With r²SCAN, we obtain for an ultrathin sheet of FeCl$_3$ (remark: not the ground state) a largest single-site spin moment (m$_{max}$) of 3.993 μB.

Calculations on VTe (space group Cmcm, #63) (cell parameters taken from VSe) with r²SCAN yield a largest single-site spin moment (m$_{max}$) of 2.300 μB.